With r²SCAN, we obtain for K$_3$Na$_3$H$_4$F$_2$ [Cm] an average distance between K and its 6 nearest neighbours of 2.658 Å and an average distance between Na and its 6 nearest neighbours of 2.541 Å. Calculations on KNaSb2O4 [C2] with r²SCAN yield an average distance between K and its 6 nearest neighbours of 2.821 Å and an average distance between Na and its 6 nearest neighbours of 2.716 Å. Calculations on KNa$_2$Sc$_3$Se$_6$ [Cm] with r²SCAN yield an average distance between K and its 6 nearest neighbours of 3.148 Å and an average distance between Na and its 6 nearest neighbours of 3.105 Å.